Calculated properties

Calculations on an ultrathin sheet of MoTeSe (#12) (2 monolayers) with HSE06@PBE yield an electron affinity χ of 3.5 eV.

Calculations on the (110) surface of antifluorite Na2Se (Fm-3m) (14.5 Å film) with DFT (PBEsol) yield an electron affinity χ of 2.6 eV.

Calculations on the (001) surface of diamond cubic Si (Fd-3m) (5.4 Å film, hydrogen-capped) with HSE06 hybrid DFT yield an electron affinity χ of 3.1 eV.

Calculations on a neutral Se monovacancy (V(Se)) (next to 2 Bi and 1 Sb) in a sheet of BiSbSe₂Te (20 atoms/cell) with DFT (PBEsol) yield an electron affinity χ of 4.7 eV.